We ran DD-r²SCANH with spin-orbit coupling on La1 O3 Y1 (R3c) and found that its DD-r2SCANH minimum direct gap minus fundamental gap is 0.23 eV.

When La5O2NS4 (C2/m) is calculated with HSE06+D3, the calculated direct gap Eg^dir is 2.74 eV, the theoretical density is 5.70 g/cm³ and the ΔE vs. competing phases is 1 meV/atom.

We ran AMSET without the carriers' screening of phonons (r²SCAN's bands fitted to HSE06's, with spin-orbit coupling) on In3 S6 Sc1 (R3) and found that its ratio of POP to total scattering rate for holes in the pristine crystal at T = 900 K is 98 %, its p-type power factor anisotropy at 900 K (AMSET, best-axis peak over worst-axis value at the same doping) is 1.2, its p-type PF_max (AMSET, best axis, 900 K) is 9.2 μW/(cm K²), its AMSET-predicted p-type electrical conductivity at a carrier density of 10¹⁹ cm⁻³ and T = 900 K is 3 S/cm and its μh (p = 10¹⁹ cm⁻³, 900 K, AMSET) is 2 cm2/V·s.

We ran DFT (r2SCAN) on MnCoAl2 (P4/mmm) and found that its atomic volume is 12 Å3/atom.

When Ni1 O4 V1 (C2/c) is calculated with hybrid DFT (HSE06), the calculated direct gap Eg^dir is 2.19 eV, the theoretical density is 4.30 g/cm³ and the ΔE vs. competing phases is 161 meV/atom.

When Ca1 O5 V2 (Pmmn) is calculated with r²SCAN+U, the rigidity modulus is 49 GPa and the elastic modulus (E) is 122 GPa.

We ran DFT (r2SCAN) on Al2 Ge2 O7 (P2₁/c) and found that its rigidity modulus is 69 GPa and its elastic modulus (E) is 176 GPa.

We ran DFT (r2SCAN) on Na2 O7 Te1 U1 (Ama2) (temperature: 900, carriers: electrons, doping: 19) and found that its electron mobility μe at 900 K along the second-highest-mobility axis (AMSET) is 0.0 cm2/V·s, its Fröhlich scattering fraction for electrons in the impurity-free crystal at 900 K is 75 %, its polar optical phonon scattering rate of electrons in the pure crystal at 900 K is 1054.5 per ps, its μe (n = 10¹⁹ cm⁻³, 900 K, AMSET) is 0.0 cm2/V·s, its AMSET n-type conductivity at 900 K for n = 10¹⁹ cm⁻³ is 0.00 S/cm and its maximum n-type power factor along the best axis at 900 K (AMSET) is 0.0 μW/(cm K²).

We ran DFT (r2SCAN) on Ta6Mo5Pt (Immm) and found that its net magnetization is 0.0 μB per atom.

We ran DFT (r2SCAN) on S1 Si1 Te1 (P2₁/c) and found that its atomic volume is 31 Å3/atom.

We ran PBEsol, with HSE06's band energies on Cd2 S1 Se1 (P3m1) and found that its hole transport relaxation time τh is 20 fs, its c-axis hole mobility (tetragonal, trigonal or hexagonal crystal) is 18 cm2/V·s, its hole mobility μh along the most favorable axis, calculated with full matrix elements is 67 cm2/V·s, its absolute value of the Seebeck coefficient S at p = 10¹⁸ cm⁻³ (p-type, same model) is 420 μV K⁻¹, its hole DOS effective mass from the HSE06 band structure is 0.72 mₑ and its in-plane (basal) mobility of electrons in a uniaxial crystal is 610 cm2/V·s.

When Cu1 N1 O1 Sn1 (Pmc2₁) is calculated with hybrid DFT (HSE06), the a-axis lattice thermal conductivity at 300 K (BTE, HSE06) is 10.47 W/(m K), the HSE06-BTE κl ∥ b at 300 K is 7.43 W/(m K), the κL,c (300 K, BTE, HSE06) is 10.45 W/(m K), the phonon mean free path at which the normalized cumulative κL reaches 0.5 (BTE with HSE06, T = 300 K) is 29.7 nm, the mean lattice contribution to the thermal conductivity at 300 K with all elements monoisotopic (Boltzmann equation, HSE06) is 9.65 W/(m K) and the relative contribution of four-phonon processes to the scattering of heat-carrying modes at 300 K, from the Boltzmann transport equation with HSE06 is 22.8 %.

We ran DD-RSH-CAM with spin-orbit coupling on Ga1 In3 P4 (P4̄3m) and found that its calculated energy by which the lowest direct gap exceeds the band gap with the DD-RSH-CAM functional is 0.00 eV.

We ran r²SCAN+rVV10 on Rh1 Sc4 (I4/m) and found that its net magnetization is 0.0 μB per atom.

When Cd1 Po1 (F4̄3m) is calculated with Boltzmann equation in r²SCAN+rVV10, the fractional contribution of intermode tunnelling to κph at T = 300 K from the phonon Boltzmann equation in r2SCAN is 2.42 % and the average phonon linewidth-to-frequency ratio at 300 K from the Boltzmann transport equation with r2SCAN is 3.14 %.

When Ag1 As1 Mo1 O6 (P2₁2₁2₁) is calculated with hybrid DFT (HSE06), the calculated energy gap is 3.4 eV.

We ran DFT (r2SCAN) on Bi2SiO5 (Cmc21) and found that its theoretical density is 7.82 g/cm³, its ΔE vs. competing phases is 11 meV/atom and its cohesive energy Ec is 4.89 eV per atom.

We ran r²SCAN, for the best-conducting or the mean polarisation on Al4 Co1 Pt2 (R3̄m) (remark: above a zero of ε1 at 3.04 eV that is too damped to count) and found that its lowest plasmon excitation energy (polarization-averaged or polarized along the best-conducting direction) is 19.04 eV.

When B1 Si2 Ti3 V3 (P6̄2m) is calculated with DFT (r2SCAN), the rigidity modulus is 107 GPa and the elastic modulus (E) is 263 GPa.

When Hf2ZrN4 (Pnma) is calculated with DFT (r2SCAN), the enthalpy of formation is -1.9 eV per atom.

When Bi2 Pb2 Se5 (P3̄m1) is calculated with HSE06+D3, the atomic volume is 28 Å3/atom.

When ScAg5 (C2/m) (spin-orbit: if heavy) is calculated with isotropic Eliashberg theory in r²SCAN, the r2SCAN-based isotropic Migdal–Eliashberg critical temperature corrected for spin-orbit interaction where applicable is 0.0 K.

When Hf1 Mg1 N2 (Pnma) is calculated with DFT (r2SCAN), the enthalpy of formation is -1.4 eV per atom.

When Cu1 Na1 Se2 (Pnnm) is calculated with r²SCAN's bands fitted to HSE06's (with spin-orbit coupling), the electronic band gap used (HSE06 hybrid functional, spin-orbit effects included) is 0.79 eV.